DFT results

## monoclinic ZrO₂, F_{O}–Y_{Zr} complex, charge +1, spin 1/2, on the O site with 3 Zr at a mean 2.09 Å, about C1 symmetry, nucleus: Zr with 7 O at 2.07 to 2.19 Å, 2.16 Å from the atom with the most spin
DD-PBE0 on HSE06 geometries results
quadrupolar coupling constant of ⁹¹Zr: -20.6 MHz
atomic spin population (Voronoi partitioning): -0.018 electrons